| Compound | Case | Functional | Remark | Isotropic ¹⁷O hyperfine coupling [MHz] | Principal ¹⁷O hyperfine value (smallest in size) [MHz] | Principal ¹⁷O hyperfine value (middle in size) [MHz] | Principal ¹⁷O hyperfine value (largest in size) [MHz] |
|---|---|---|---|---|---|---|---|
| amorphous 1:4:1 indium-gallium-zinc oxide | O atom (neighbours Ga at 1.86 Å (which has 3 O), Zn at 2.00 Å (4 O), Zn at 2.05 Å (5 O), In at 2.13 Å (5 O); 3.58 Å from the defect) at an O vacancy holding one H (charge 0; as H on metal; the missing O was bonded to 1 In and 2 Ga; nearest metals Ga at 1.7 Å, Ga at 1.9 Å, In at 2.4 Å, Ga at 3.4 Å and Zn at 3.5 Å) | HSE06 on r²SCAN geometries | not checked against measurements; a learned potential made the glass; it may ionize in a larger cell; this form is never the stable one in HSE06 | -74.8 | -65.3 | -66.0 | -93.0 |